compound, space group, case, method, theoretical Eg (direct) [eV]
orthorhombic SrO3, Aea2, on the lattice of CaO3, HSE, 4.610